TaAsTe (space group Immm) by r2SCAN → average volume per atom 21.2 Å^3/atom
SnMoO3 (space group Pc, monoclinic) by r2SCAN+rVV10 → ΔH_f -1.85 eV per atom